Calculated properties

At the HISS level, Ir on Al's site in wurtzite AlN [P63mc] (net spin 2 μB at charge -2 and 1 μB at charge -3, in a metastable form at charge -3) (remark: such values missed their lab check) shows an emission FWHM at 0 K for hole capture in charge state -3 of 0.45 eV.